Calculated properties

## Rb3In2Sb2 (Immm)
r2SCAN+rVV10, for the best-conducting or the mean polarisation results
interband onset energy (interband ε₂ = 1, best-conducting or average polarisation): 1.35 eV
energy ħω_pl of the lowest plasma resonance (highest-conductivity or mean polarisation): 0.53 eV